Calculated properties

In-Ga-Zn oxide (amorphous, 5:1:6 metal atomic ratio), Zn atom (bonded to 4 O; 3.95 Å from the defect) at interstitial H (charge +1; as a hydroxyl; nearest metals Zn at 2.5 Å, In at 2.6 Å, In at 2.7 Å, In at 3.1 Å and Ga at 3.2 Å) by r2SCAN (remark: not checked against measurements; a learned potential made the glass; without the cell's charged background, about 0.2 eV higher per unit of positive charge; with the core hole its sign may differ) → initial-state contribution to the Zn 1s binding energy shift from the average over Zn atoms in the defect-free film 0.30 eV, initial-state ΔBE(Zn 1s) vs. the same atom without the defect 0.22 eV
one added water molecule (whole or as two hydroxyls) in amorphous In-Ga-Zn oxide (In:Ga:Zn = 1:1:2), at a site beside a void where it rests at charge 0 as two hydroxyls, with O bonded to Ga at 1.89 Å, Zn at 2.05 Å, and O bonded to Ga at 1.91 Å, In at 2.11 Å, Fermi level at the conduction band minimum, against water vapour by r2SCAN (remark: a learned potential made the glass; not checked against measurements, and a related check on crystals missed; without dispersion; one site in one model) → E^f (q = 0) -1.34 eV
dissociation of adsorbed C2H6 into adsorbed C2H5 and an adsorbed H atom on Si-terminated IrSi(011) (axes b < a < c) by harmonic transition-state theory on RPBE//rev-vdW-DF2 (remark: the reactant is unbound in this method, so this means little) → log10 of the forward rate coefficient in s⁻¹ at 200 °C -0.6, log10 of the forward rate coefficient in s⁻¹ at 300 °C 1.4, log10 of the forward rate coefficient in s⁻¹ at 400 °C 2.9
GaN, As_Ga, charge +1, spin 1/2, about C3v symmetry, nucleus: Ga with 4 N at 1.93 to 1.94 Å, 1.93 Å from the atom with the most spin, mean of 3 alike by PBEsol on HSE06 geometries (remark: this charge is never the stable one) → e²qQ/h for ⁶⁹Ga -5.58 MHz, net spin within the atom's Voronoi cell 0.003 electrons
clean Co(0001), reaction WF6 → WF5* + F*, 0.84 nm² surface unit cell by RPBE//r²SCAN+rVV10 (remark: not checked against measurements) → reaction energy from the separated reactants to the adsorbed products, with the surface annealed 1.12 eV
clean RuAl(110) surface, C atom (bonded to H, 2 C and Hf) of intact adsorbed HfCp(NMe2)3, adsorption density 1.00 nm⁻² by r²SCAN+rVV10 (remark: partly dissociated, with a bond stretched by over 18%; at best metastable, as a reacted form is lower) → C–H bond length 1.11 Å, d(C–C) 1.52 Å, C–Hf bond length 2.28 Å, z − z(top heavy atom of the adsorbate-free surface) 2.5 Å
the reaction acac* + CH3OH* → Hacac* + CH3O* on Rh(211), Hacac: acetylacetone (enol), acac: acetylacetonate by harmonic transition-state theory on r²SCAN+rVV10//rev-vdW-DF2 (remark: the same calculation in rev-vdW-DF2 missed its lab check on barriers; the slab's lower magnetic state isn't used) → log10 of the forward rate constant in s⁻¹ at 200 °C, per site at unit coverages 9.2, log10 of the forward rate constant in s⁻¹ at 300 °C, per site at unit coverages 9.6, log10 of the forward rate constant in s⁻¹ at 400 °C, per site at unit coverages 9.9, log10 of the site-normalized backward rate constant in s⁻¹ at unit coverages, 300 °C 8.5
Σ11 (110) twist grain boundary in bcc Ta by r2SCAN (remark: not checked against measurements; the work of separation may be too high) → work of separation per unit area 4.43 J/m^2
In-Ga-Zn oxide (amorphous, 3:1:2 metal atomic ratio), O atom (bonded to 2 In and 2 Zn; 3.58 Å from the defect) at an O vacancy (charge +2; the missing O was bonded to 1 In, 1 Ga and 2 Zn; nearest metals Zn at 2.3 Å, In at 2.7 Å, Zn at 2.7 Å, Ga at 2.9 Å and Ga at 3.3 Å) by HSE06 on r²SCAN geometries (remark: such values missed their lab check; a learned potential made the glass) → oxygen-17 quadrupolar coupling C_Q -1.94 MHz
non-crystalline InGaZnO4, In atom (neighbours O at 2.06, 2.07, 2.17 and 2.21 Å; nearest metal In at 2.93 Å; 1.86 Å from the defect) with the most spin in its sphere at an O vacancy (charge +1; the missing O was bonded to 2 In and 1 Zn; nearest metals In at 1.9 Å, In at 1.9 Å, Zn at 2.9 Å, Zn at 3.4 Å and Ga at 3.6 Å) by LAK on r²SCAN geometries (remark: not checked against measurements; a learned potential made the glass; the isotropic part lacks core polarization; this form is never the stable one in HSE06) → isotropic hyperfine interaction with the indium-115 nucleus 2216 MHz, ¹¹⁵In hyperfine coupling tensor principal component (smallest in magnitude) 2125 MHz, intermediate-magnitude principal value of the ¹¹⁵In hyperfine tensor 2129 MHz, ¹¹⁵In A-tensor principal value (largest by absolute value) 2395 MHz
Al(111) slab, initially bare, with Cl surface coverage of 4.8 atoms per square nanometre, reaction HCl(g) → Cl(surface) + 1/2 H2(g), surface unit cell of 0.83 nm² by RPBE//r²SCAN+rVV10 (remark: r2SCAN+rVV10 missed its lab check; a rebuilt layer, which a real surface needn't reach) → coverage-averaged reaction energy, 0 → this coverage -0.99 eV
orthorhombic MoPt (space group Pmma), orientation-averaged, single crystal, diffuse surface scattering (p = 0) by r²SCAN with spin–orbit coupling + a Boltzmann size-effect model (remark: not checked against measurements; its bulk resistivity comes from a calculation that missed its lab check) → resistivity at 295 K for a film thickness of 5 nm 38.7 uOhm cm, resistivity at 295 K for a film thickness of 10 nm 31.5 uOhm cm, resistivity at 295 K for a film thickness of 20 nm 27.9 uOhm cm, resistivity at 295 K for a film thickness of 50 nm 25.8 uOhm cm